According to r²SCAN + one-dimensional multiphonon theory with HSE06 coupling, the F(N)–Sc(Ga) complex in alpha-gallium nitride (net spin moment: 0 μB for charge +2, 1 μB for charge +1) (remark: one charge is never the lowest (negative U); one vibration describes it poorly; from an extrapolated curve; such values missed their lab check badly, and real capture can be far faster) has an electron capture cross-section σ_n at room temperature via direct multiphonon emission, defect charge q = +2 before capture of 9.6e-16 cm². At the DD-r²SCAN + one-dimensional multiphonon theory with HSE06 coupling level, the Ag(Ge) defect in rutile germanium dioxide in P4_2/mnm (overall spin moment 0 μB when the defect charge is +1, 1 μB when it is 0, metastable arrangement when it is +1) (remark: other routes probably dominate; such values missed their lab check badly, and real capture can be far faster) shows a hole capture cross section by direct multiphonon emission at room temperature for the defect in charge state 0 of 2.1e-22 cm². At the DD-r²SCAN + one-dimensional multiphonon theory with HSE06 coupling level, the Sc(Si) defect in sinoite (disilicon dinitride oxide) (net spin moment: 1 μB for charge 0, 0 μB for charge -1) (remark: from an extrapolated curve; near or past the s-wave limit, so it only shows fast capture; such values missed their lab check badly, and real capture can be far faster) shows a hole capture cross section by direct multiphonon emission at room temperature for the defect in charge state -1 of 1.6e-13 cm². According to DD-r²SCAN + one-dimensional multiphonon theory with HSE06 coupling, the Ir(Zr) defect in monoclinic zirconia (net spin moment: 1 μB for charge -2, 0 μB for charge -3) (remark: one charge is never the lowest (negative U); such values missed their lab check badly, and real capture can be far faster) has an electron capture cross-section σ_n at room temperature via direct multiphonon emission, defect charge q = -2 before capture of 1.3e-19 cm². At the DD-r²SCAN + one-dimensional multiphonon theory with HSE06 coupling level, N on O's site next to N on O's site in monoclinic HfO2 in P21/c (on the O site with 3 Hf neighbours at a mean 2.08 Å and the O site with 3 Hf neighbours at a mean 2.08 Å, net spin 1 μB at charge +1 and 0 μB at charge 0) (remark: it has rearranged away from the named sites; one charge is never the lowest (negative U); other routes probably dominate; such values missed their lab check badly, and real capture can be far faster) shows an electron capture cross-section σ_n at room temperature via direct multiphonon emission, defect charge q = +1 before capture of 1.6e-24 cm². At the HSE06 + one-dimensional multiphonon theory level, gold at a substitutional site adjacent to a vanadium interstitial defect in diamond cubic silicon in Fd-3m (net spin moment: 1 μB for charge +1, 2 μB for charge 0) (remark: may be a broken-symmetry spin state; from an extrapolated curve; other routes probably dominate; such values missed their lab check badly, and real capture can be far faster) shows a hole capture cross section by direct multiphonon emission at room temperature for the defect in charge state 0 of 5.5e-16 cm², a hole capture cross section by direct multiphonon emission at 150 K for the defect in charge state 0 of 1.3e-16 cm², a hole capture cross section by direct multiphonon emission at 450 K for the defect in charge state 0 of 1.1e-15 cm², a direct multiphonon hole capture coefficient at room temperature for the defect in charge state 0 of 8.6e-09 cm³/s and an E_a(σ_p) near 300 K, q = 0 before capture of 0.05 eV. At the r²SCAN + one-dimensional multiphonon theory with HSE06 coupling level, the Re(Mo) defect in 2H-molybdenum disulfide in P6_3/mmc (net spin moment: 0 μB for charge +1, 1 μB for charge 0) (remark: other routes probably dominate; such values missed their lab check badly, and real capture can be far faster) shows a hole capture cross section by direct multiphonon emission at room temperature for the defect in charge state 0 of 1.4e-20 cm². According to HSE06 + one-dimensional multiphonon theory, the Sn(Ga)–V(In) complex in InGaZnO4 (IGZO) in P2/m (cation-ordered structure, In site coordinated by 6 O, average distance 2.19 Å, total magnetic moment 1 μB for q = -1 and 0 μB for q = -2) (remark: the same atoms are lower as another defect; such values missed their lab check badly, and real capture can be far faster) has an electron capture cross-section σ_n at room temperature via direct multiphonon emission, defect charge q = -1 before capture of 2.3e-18 cm², an electron capture cross-section σ_n at 150 K via direct multiphonon emission, defect charge q = -1 before capture of 3.8e-19 cm², an electron capture cross-section σ_n at 450 K via direct multiphonon emission, defect charge q = -1 before capture of 5.5e-18 cm², a C_n (300 K, direct multiphonon capture, defect charge q = -1 before capture) of 5.3e-11 cm³/s and an apparent activation energy for thermally activated electron capture, from σ_n(T) near 300 K, capture at charge -1 of 0.06 eV. According to DD-r²SCAN + one-dimensional multiphonon theory with HSE06 coupling, the Ga(Al)–V(O) complex in corundum (alumina) (net spin moment: 1 μB for charge -1, 0 μB for charge -2) (remark: depends on where the coupling is taken; such values missed their lab check badly, and real capture can be far faster) has an electron capture cross-section σ_n at room temperature via direct multiphonon emission, defect charge q = -1 before capture of 1.7e-16 cm². According to HISS + one-dimensional multiphonon theory with HSE06 coupling, the O(C)–V(C) complex in 4H-silicon carbide (C(h) and C(k) sites, total magnetization 0 μ_B (q = +2) and 1 μ_B (q = +1)) (remark: from an extrapolated curve; other routes probably dominate; such values missed their lab check badly, and real capture can be far faster) has an electron capture cross-section σ_n at room temperature via direct multiphonon emission, defect charge q = +2 before capture of 1.2e-22 cm². According to r²SCAN + one-dimensional multiphonon theory with HSE06 coupling, Ti on Al's site next to interstitial H in wurtzite AlN in P63mc (net spin 1 μB at charge +1 and 0 μB at charge 0, in a metastable form at charge 0) (remark: one charge is never the lowest (negative U); a lower electronic state was found; such values missed their lab check badly, and real capture can be far faster) has an electron capture cross-section σ_n at room temperature via direct multiphonon emission, defect charge q = +1 before capture of 5.1e-14 cm². According to r²SCAN + one-dimensional multiphonon theory with HSE06 coupling, the Rh(Hf) defect in ordered Hf0.5Zr0.5O2 in Pc (net spin moment: 1 μB for charge 0, 0 μB for charge -1) (remark: the host also self-traps holes; from an extrapolated curve; other routes probably dominate; depends on where the coupling is taken; such values missed their lab check badly, and real capture can be far faster) has a hole capture cross section by direct multiphonon emission at room temperature for the defect in charge state -1 of 9.2e-16 cm².